Computed values

When PbGeSe2 (I41/amd, no. 141) is calculated with B3LYP (remark: doubtful: it includes the strain energy of another functional's geometry), the energy of mixing ΔE_mix (reference states: PbSe and GeSe, both in space group I4/mmm) is -8.412 meV/atom.